When CsNb4O6 (P4/mmm) is calculated with DFT (r2SCAN), the heat of formation is -2.41 eV per atom.
We ran r2SCAN+rVV10 on RbLiZnS2 (I-4m2) and found that its density ρ is 3.48 g cm⁻³, its decomposition energy ΔE_d (compound minus competing phases) is -42 meV per atom and its atomization energy per atom is 3.38 eV per atom.
We ran r2SCAN+D4 on Ga2AlN3 (Imm2) and found that its heat of formation is -1.02 eV per atom.
We ran DFT (r2SCAN) on AlCa2Cu3Ge4 (P-4m2) and found that its density ρ is 5.54 g cm⁻³, its decomposition energy ΔE_d (compound minus competing phases) is 10 meV per atom, its atomization energy per atom is 3.92 eV per atom and its total density of states (TDOS) at E_F is 0.22 per eV per atom.